According to DFT-HSE06, the As-Ca pair (As_N–Ca_Ga) in GaN (gallium mononitride) (charge 0, spin 1/2, about C3v symmetry, nucleus: Ga with 4 N at 1.94 to 1.95 Å, 4.52 Å from the atom with the most spin, mean of 6 alike) (remark: the isotropic part lacks core polarization) has a principal ⁶⁹Ga hyperfine value (smallest in size) of -3.52 MHz, a principal ⁶⁹Ga hyperfine value (middle in size) of -6.68 MHz and a principal ⁶⁹Ga hyperfine value (largest in size) of -7.04 MHz.

At the r2SCAN ΔSCF on r2SCAN+rVV10 geometries level, a Ru atom (in a molecule with no bond to the surface; bonded to 8 C) of intact adsorbed RuCpEt(CO)2 on α-cristobalite SiO₂(101) with 4.9 Q³ silanols/nm² (adsorption density 0.61 nm⁻²) (remark: not checked against measurements; less sure for a transition metal in a compound) shows a core-level Ru 3d5/2 binding-energy shift (relative to Ru bonded to 8 C in gaseous RuCpEt(CO)2) of 0.27 eV, an initial-state part of the Ru 3d5/2 shift (relative to Ru bonded to 8 C in gaseous RuCpEt(CO)2) of 0.92 eV and a final-state (screening) part of the Ru 3d5/2 shift (relative to Ru bonded to 8 C in gaseous RuCpEt(CO)2) of -0.65 eV.

At the DFT-r2SCAN level, an O atom (bonded to 3 In and 1 Ga; 3.92 Å from the defect) at interstitial H (charge +1; as a hydroxyl; nearest metals In at 2.6 Å, In at 2.8 Å, In at 2.8 Å, Ga at 3.3 Å and In at 3.6 Å) in amorphous In-Ga oxide (In:Ga = 2:1) (remark: not checked against measurements; a learned potential made the glass; without the cell's charged background, about 0.2 eV higher per unit of positive charge; with the core hole its sign may differ) shows an initial-state O 1s binding-energy shift (relative to its element's mean in the defect-free film) of 0.02 eV and an initial-state O 1s binding-energy shift (relative to the same atom without the defect) of 0.04 eV.

At the RPBE level, Mo₃Si (trimolybdenum silicide) (No. 223) (Cr₃Si prototype, fully relaxed shear in the (011)[100] slip system) (remark: not checked against measurements; in r2SCAN an instability sets in before the peak) shows an engineering shear strain at the peak stress of 28 %.

At the LAK ΔSCF on r2SCAN geometries level, an In atom (neighbours O at 2.13, 2.14, 2.19 and 2.23 Å; H at 1.83 Å; nearest metal Ga at 2.96 Å; 1.83 Å from the defect) at an O vacancy holding one H (charge -1; as H on metal; the missing O was bonded to 2 In and 1 Ga; nearest metals Ga at 1.7 Å, In at 1.8 Å, In at 2.2 Å, Ga at 3.1 Å and Ga at 3.4 Å) in amorphous mixed oxide of indium, gallium and zinc in the atomic proportions 3:2:1 (remark: not checked against measurements; a learned potential made the glass; it may ionize in a larger cell; metals trap two of the electrons, and in HSE06 such forms are almost never as stable as charge +1; without the cell's charged background, about 0.2 eV higher per unit of positive charge) shows a core-level In 3d binding-energy shift (relative to its element's mean in the defect-free film) of 0.08 eV.

At the rev-vdW-DF2 level, Al(Me-amd)(C₂H₅) adsorption on the Al/Ru-terminated (110) surface of RuAl (Me-amd: N,N'-dimethylacetamidinate) shows a shortest bond from adsorbate Al to surface Ru of 2.51 Å, a shortest bond from adsorbate Al to surface Al of 2.95 Å, a shortest bond from adsorbate N to surface Ru of 2.30 Å, a longest Al-C bond length within the adsorbate of 2.43 Å, a longest C-C bond length within the adsorbate of 1.53 Å and a longest Al-N bond length within the adsorbate of 2.03 Å.

At the LC-ωPBE-D3(BJ)/SMD//B3LYP-D4 level, Hf-O bond cleavage in the Hf(OH)₃-OTi(OH)₃ cluster model of doped or mixed HfO₂ by HCl in aqueous solution (3 additional explicit water molecules, 1 M preassociated etchant, incoming ligand binds to the metal first) (remark: this method missed its lab check; includes the metal's uptake of water; the metal may hold too few waters; forms with a further bridge, which can be much lower, were left out) shows a Gibbs energy of the first transition state relative to the separated reactants (Hf-Cl forms, 25 °C) of -34.4 kJ/mol, a Gibbs energy of the first intermediate relative to the separated reactants (with the bond whole and a new group other than water on the metal, 25 °C) of -71.5 kJ/mol, a Gibbs energy of the second transition state relative to the separated reactants (2 H transfers, 25 °C) of -25.7 kJ/mol, a Gibbs energy of the second intermediate relative to the separated reactants (with the bond whole and a new group other than water on the metal, 25 °C) of -36.9 kJ/mol and a Gibbs energy of the third transition state relative to the separated reactants (Hf-O breaks, 25 °C) of -21.1 kJ/mol.

According to HSE06 on r2SCAN geometries, a Zn atom (bonded to 4 O; 2.42 Å from the defect) at an O vacancy holding one H (charge -1; as H on metal; the missing O was bonded to 2 Ga and 1 Zn; nearest metals Zn at 1.7 Å, Ga at 1.9 Å, Zn at 2.5 Å, Zn at 3.0 Å and Ga at 3.1 Å) in amorphous gallium zinc oxide with an atomic Ga:Zn ratio of 1:1 (remark: such values missed their lab check; a learned potential made the glass; metals trap two of the electrons; includes a lasting rearrangement of the glass) has a quadrupole coupling C_Q of ⁶⁷Zn of -15.6 MHz.